Calculated properties

At the r2SCAN+rVV10 level, BaSrPt2Ni2 [Imm2] shows a density of states N(E) averaged over approximately EF ± 0.4 eV of 0.595 states/eV per atom and a ΔH_mix relative to SrPtNi (Imma) and BaPtNi (Imma) of 14.71 meV/atom.
According to r2SCAN+rVV10, CaNiPt2Al2 [Cmmm, No. 65] has a density of states N(E) averaged over approximately EF ± 0.4 eV of 0.329 states/eV per atom and a ΔH_mix relative to CaNi3Al2 (P6/mmm) and CaPt3Al2 (P6/mmm) of -44.67 meV/atom.
At the rVV10 level, orthorhombic NiGe shows a density of states N(E) averaged over approximately EF ± 0.4 eV of 0.365 states/eV per atom.
According to DFT-HSE06, Ta8AlGaGe2 [P422, No. 89] (+1.2% (001) biaxial strain) has a density of states N(E) averaged over approximately EF ± 0.4 eV of 0.438 states/eV per atom and a mean in-plane stress (negative in compression) of 4.835 GPa.
At the DFT-HSE06 level, Mg2NbO3 [C2/m, No. 12] (remark: doubtful: a missing or small moment may come from starting with too little spin, or none) shows a density of states N(E) averaged over approximately EF ± 0.4 eV of 0.127 states/eV per atom.
According to DFT-PBEsol, Hf8Rh2AgAu [I4/mmm, No. 139] (biaxially strained by -3% in the (110) plane, cell otherwise fixed) has a density of states N(E) averaged over approximately EF ± 0.4 eV of 0.574 states/eV per atom, a strain energy of 37.30 meV/atom and a mean in-plane stress (negative in compression) of -11.11 GPa.
According to DFT-r2SCAN, Sc4LiMg [P-1, No. 2] (remark: doubtful: the cells may differ in a second way, such as a distortion that only some of them made, so their differences needn't come from the stated change) has a density of states N(E) averaged over approximately EF ± 0.4 eV of 1.154 states/eV per atom, a highest Γ-point phonon frequency of the simulation cell of 358.8 cm-1 and a ΔH_mix relative to Sc2Mg (Cmcm) and Sc2Li (Cmcm) of -2.317 meV/atom.
At the r2SCAN+rVV10 level, Ni3PdSi8 [Pm-3m, No. 221] shows a density of states N(E) averaged over approximately EF ± 0.4 eV of 0.260 states/eV per atom.
According to DFT (LDA), TiZrSnS2Se4 [Cm, No. 8] has a density of states N(E) averaged over approximately EF ± 0.4 eV of 0.242 states/eV per atom.
At the MS1 level, L12 TiPd3 [Pm-3m] shows a density of states N(E) averaged over approximately EF ± 0.4 eV of 0.635 states/eV per atom.
According to DFT-HSE06, Ti5NbC2N4 [Amm2] has a density of states N(E) averaged over approximately EF ± 0.4 eV of 0.323 states/eV per atom.
At the DFT-HSE06 level, WS2O [P6/mmm, No. 191] shows a density of states N(E) averaged over approximately EF ± 0.4 eV of 0.254 states/eV per atom, a modulus of rigidity (Hill average) of 71.61 GPa, a VRH Young's modulus of 176.9 GPa, a C11 of 210.6 GPa, a C12 of 50.89 GPa and a C13 of 20.72 GPa.